| compound | space group | measured | theory | remark | result |
|---|---|---|---|---|---|
| Mg6Pt5Zn | P2/m | - | r²SCAN | - | interband contribution to ε2 at 0.5 eV 93; interband contribution to ε2 at 0.75 eV 69; interband contribution to ε2 at 1 eV 38; interband contribution to ε2 at 1.25 eV 24; interband contribution to ε2 at 1.5 eV 19; interband contribution to ε2 at 2 eV 17 |
| BaYBS4 | P21/m | - | r²SCAN | - | energy above hull (E_hull) 35 meV per atom; cohesion energy 5.24 eV per atom; crystallographic density Dx 3.90 g/cm³ |
| TiV2Pd9 | P4/mmm | - | r²SCAN | - | electron occupation of the 3d subshell per titanium atom 2.6; occupied Ti 3d band centre relative to EF -2.70 eV; electron occupation of the 3d subshell per vanadium atom 3.6; occupied V 3d band centre relative to EF -2.03 eV; electron occupation of the 4d subshell per palladium atom 9.3; occupied Pd 4d band centre relative to EF -3.19 eV |
| Rb3V2Br9 | P63/mmc | - | r2SCAN+U+rVV10 | - | V/N 30.8 Å³ per atom |
| V5Mn4Rh | P4/mmm | - | r²SCAN | - | net magnetic moment μ 0.04 Bohr magnetons per atom |
| NpFe2Si2 | I4/mmm | - | r²SCAN | - | interband contribution to ε2 at 3 eV 12; interband contribution to ε2 at 5 eV 8.9 |
| ScTiNi2Sn2 | R3m | - | r²SCAN | - | resistivity × MFP, worst axis 34.4 ×10⁻¹⁶ Ω m² |
| NaLaSn2Se4 | P2/m | - | r2SCAN+rVV10 shifted to the HSE06 gap | - | refractive index for 589 nm light polarised at an angle of 37° to the a-axis 3.63; principal refractive index at 589 nm (axis inclined 19° to c) 3.82; refractive index nb at 589 nm 3.87 |
| Mn2(SO4)(OH)2 | C2/c | - | r2SCAN+U | - | unsigned quadrupole coupling constant (QCC) of H 0.275 MHz; highest zero-field quadrupole resonance frequency of the H nuclei 0.208 MHz; principal EFG component Vzz at the S site -0.90 ×10²¹ V/m²; quadrupole asymmetry parameter for sulfur 0.66; unsigned quadrupole coupling constant (QCC) of S 1.51 MHz; highest zero-field quadrupole resonance frequency of the S nuclei 0.807 MHz |
| YScRu | I4mm | - | r²SCAN | - | V/N 22.5 Å³ per atom |
| Yb7Ni4Sn13 | P4/m | - | r²SCAN | metallic, and in good metals electrons carry most of the heat | ratio of bulk modulus to shear modulus 1.97; P-wave velocity VP 3.59 km s⁻¹; shear sound velocity 1.98 km s⁻¹; mean sound speed 2.20 km s⁻¹; θD 230 K; lower limit of lattice thermal conductivity 0.51 W/m-K |
| Ti4CAs2P | P-3m1 | - | r²SCAN | - | real permittivity ε′ at 633 nm 0.49; ε2 at 633 nm 19 |
| MgCu2-type GdRu2 | - | - | r²SCAN | - | CIELAB lightness 87; CIELAB a* -1; b* value 8; C*ab 8 |
| Y2Si2O7 | Pnma | Y2Si2O7 (γ, P21/c): bulk modulus 112 GPa (ceramic) | r²SCAN | - | dE_g/dP 36.5 meV/GPa; calculated volume deformation potential of the band gap aV -4.33 eV; calculated hydrostatic deformation potential of the lowest direct gap (dE/d ln V) -4.32 eV; modulus of hydrostatic compression 119 GPa |
| Ho2Au | Pnma | - | r²SCAN | metallic, and in good metals electrons carry most of the heat | ratio of bulk modulus to shear modulus 2.75; P-wave velocity VP 3.02 km s⁻¹; shear sound velocity 1.50 km s⁻¹; mean sound speed 1.68 km s⁻¹; θD 170 K; lower limit of lattice thermal conductivity 0.39 W/m-K |
| BaScF5 | Immm | - | r²SCAN | - | conduction-band density-of-states effective mass 9.8 m0; effective density of states for electrons at T = 300 K 7.7e+20 per cm³; CB1–CB2 separation 0.22 eV; effective hole mass 11 m0; mdh* 26 m0; Nv at 300 K 3.3e+21 per cm³ |
| Sr2RhGa3 | P63/mmc | - | r²SCAN | - | E_form -0.57 eV per atom |
| Nb4C3As | P63/mmc | - | r²SCAN | - | real permittivity ε′ at 633 nm -6.4; ε2 at 633 nm 33 |
| Ca6MnO8 | Fm-3m | - | r2SCAN+U | - | splitting between the top valence band and the next same-spin band 0.00 eV |
| CsTlMoCl6 | P312 | - | HSE06 | - | magnitude of the largest Mo magnetic moment within atomic spheres 1.41 μ_B |
| BaMo2(P2O7)2 | C2/c | - | r2SCAN+U | - | net magnetic moment μ 0.14 Bohr magnetons per atom |
| Y2RuIrZn | Imm2 | - | r²SCAN | - | calculated band gap with SOC 0.00 eV |
| RhIrPt6 | P4/mmm | - | r²SCAN | - | real permittivity ε′ at 633 nm -25; ε2 at 633 nm 23 |
| Cu2NiAl | P4/mmm | - | r²SCAN | - | calculated VBM–CBM gap 0.00 eV |